Sr2RuTiO6 [P4/mmm], +1.6% biaxial strain in the (001) plane by TPSS (remark: doubtful) => net magnetization 0.08 μB/atom
Al2 B2 Se7 Sr1 [R32, #155] by r2SCAN meta-GGA (remark: doubtful) => hole conductivity effective mass (directional harmonic mean) 3.364 m0
ordered W$_{0.5}$Mo$_{0.5}$S$_{0.5}$Te$_{1.5}$ [P3m1, #156], -1.2% (0001) biaxial strain by DFT-LDA (remark: doubtful) => electron band mass 0.86 m0
Sn5S3Se7 [Cm], +1.6% biaxial strain in the (010) plane by B3LYP => calculated smallest valence-to-conduction band gap at the same k-point 1.767 eV